Task: estimate the PBEsol result for Ni3SeO6 (space group R3) (on the lattice of Ni3TeO6).
Answer: largest spin moment on one atom 1.397 μB

Task: estimate the PBE+U result for Ba6Ru2CoO12 (barium ruthenium cobalt oxide) (space group Cm).
Answer: largest spin moment on one atom 2.690 μB

Q: What does HSE06 give for SnPt2ReS8 (tin platinum rhenium sulfide) (space group Cm)?
A: The largest spin moment on one atom is 1.843 μB.

Q: What does HSE06 give for SnNiPF (space group P4/mmm) (at 4 GPa)?
A: The largest spin moment on one atom is 1.012 μB.

Task: estimate the PBE+U result for Eu2ZnGe2O7 (space group P-421m).
Answer: largest spin moment on one atom 6.740 μB

Q: What does PBE give for KNaNiF4 (potassium sodium nickel fluoride) (space group Fmm2) (at 2.5 GPa)?
A: The largest spin moment on one atom is 1.572 μB.

Task: estimate the PBE+U result for Mg4Co2O7 (magnesium cobalt oxide) (space group Cmc21).
Answer: largest spin moment on one atom 2.880 μB

Task: estimate the PBEsol result for Li2NdIn (space group Fm-3m) (remark: not the ground state).
Answer: largest spin moment on one atom 3.373 μB